Calculated properties

Crystal	Space group	Case	Method	Remark	Result
amorphous InGaZnO₄ with a low mass density of 5.53 g cm⁻³	-	Zn atom (bonded to 4 O at 1.96 to 2.26 Å), pristine, quenched model 4	HSE06 on r2SCAN geometries	such values missed their lab check; a learned potential made the glass	zinc-67 quadrupolar coupling C_Q 30.6 MHz
•Si≡SiO2 dangling-bond center close to the interface between SiO₂ and (110)-oriented Si₀.₇₅Ge₀.₂₅ biaxially strained to Si	-	1.4 Å into the a-SiO₂ from interface 1	HSE06	one site in one model; this method missed its lab check	defect transition level (+1/0) above E_V of Si₀.₇₅Ge₀.₂₅ 0.35 eV; E_CBM(Si₀.₇₅Ge₀.₂₅) − ε(+1/0) 0.55 eV; trap energy E_T − E_V for the +1/0 transition, with respect to the a-SiO₂ valence band 4.16 eV; trap depth below the conduction band of amorphous SiO₂, +1/0 transition 3.31 eV
SiClCH₃(ads) on Cu(111)	-	-	r2SCAN+rVV10//rev-vdW-DF2	the same calculation in rev-vdW-DF2 missed its lab check	formation energy with CH₄(g), SiH₄(g), HCl(g) and H₂(g) as reference species -1.21 eV
Al(CH₃)₃Cl* + Rh(PF₃)₂* → Rh(CH₃)(PF₃)₂* + Al(CH₃)₂Cl* on Rh(211)	-	-	optB88-vdW//rev-vdW-DF2	this method puts whole depositions too far uphill; a pose with a barely broken bond is lower	ΔE_r (each adsorbed species calculated separately) -0.77 eV
amorphous In-Ga-Zn oxide (In:Ga:Zn = 3:1:2)	-	In atom (bonded to 5 O at 2.07 to 2.41 Å), defect-free, quenched sample 4	r²SCAN	such values missed their lab check, which had only other elements; a learned potential made the glass; the sign means little, as η is near 1	¹¹⁵In C_Q -268 MHz; EFG asymmetry parameter η 0.96
the aqueous equilibrium C2H5O7P2³⁻ ⇌ C2H4O7P2⁴⁻ + H⁺	-	ligand, in any protonation state: 1-hydroxyethane-1,1-diphosphonate	ωB97M-V/C-PCM//B3LYP-D4 with no outer waters and a literature proton hydration energy	the same calculation in ωB97M-V/SMD missed its lab check	pK_a at 25 °C 29.1
an isolated pair of neutral B and Si atoms	-	lowest electronic state found, head-on collision, by centre-of-mass energy	scalar-relativistic PBE0	not checked against measurements	internuclear separation at closest approach for E = 1 eV 1.407 Å; internuclear separation at closest approach for E = 3 eV 1.335 Å; internuclear separation at closest approach for E = 10 eV 1.176 Å; internuclear separation at closest approach for E = 30 eV 0.933 Å; internuclear separation at closest approach for E = 100 eV 0.647 Å; internuclear separation at closest approach for E = 300 eV 0.4467 Å
Al₃Sc	Pm3̄m, #221	Cr replacing Al at an intrinsic superlattice stacking fault with (111) fault plane, displacement vector 1/3[1̄1̄2]	r²SCAN	-	Bader charge on Cr at the site closest to the fault plane -0.22 e; shortest interatomic distance from Cr at the site adjacent to the fault plane (closest site) 2.771 Å; chromium Bader net charge away from the fault (bulk-like site) -0.16 e; distance between Cr and its closest neighboring atom, far from the fault 2.842 Å; relaxation volume far from the fault 2.1 Å3